{"formula": "Ca1 La3 Y3", "sg": "P-1, #2", "xc": "r²SCAN", "remark": "metallic, and in good metals electrons carry most of the heat", "B/G": 1.62, "longitudinal wave velocity [km/s]": 3.31, "shear wave velocity [km/s]": 1.92, "average speed of sound [km/s]": 2.13, "θD [K]": 191, "κph,min [W/(m·K)]": 0.36}
{"formula": "Co1 Ga1 N1 Sr2", "sg": "P4/mmm, #123", "xc": "r²SCAN", "remark": "metallic, and in good metals electrons carry most of the heat", "B/G": 1.68, "longitudinal wave velocity [km/s]": 4.67, "shear wave velocity [km/s]": 2.69, "average speed of sound [km/s]": 2.98, "θD [K]": 319, "κph,min [W/(m·K)]": 0.72}
{"formula": "Ag2 Ni1 O6 Te1", "sg": "P-1, #2", "xc": "r2SCAN+U", "B/G": 2.45, "longitudinal wave velocity [km/s]": 4.90, "shear wave velocity [km/s]": 2.52, "average speed of sound [km/s]": 2.82, "θD [K]": 367, "κph,min [W/(m·K)]": 1.1}
{"formula": "ZnSc4Se3", "sg": "Cmmm", "xc": "r²SCAN", "remark": "metallic, and in good metals electrons carry most of the heat", "B/G": 1.74, "longitudinal wave velocity [km/s]": 5.37, "shear wave velocity [km/s]": 3.06, "average speed of sound [km/s]": 3.40, "θD [K]": 371, "κph,min [W/(m·K)]": 0.86}